First-principles data

With r2SCAN+rVV10, we obtain for trigonal AgSbBr₄ [P3m1] (remark: doubtful: it includes the strain energy of another functional's geometry) a formation enthalpy of -0.57 eV/atom.
With DFT-PBEsol, we obtain for hexagonal ScTi₆V [P6̄m2] a formation enthalpy of 0.10 eV/atom.
Calculations on ZrPtNiSi2 [I-4m2] with revPBE (remark: doubtful: it includes the strain energy of another functional's geometry) yield a formation enthalpy of -0.81 eV/atom.
With SevenNet-0 (machine-learned potential), we obtain for AsNbO4 [P-4m2] a formation enthalpy of -1.68 eV/atom.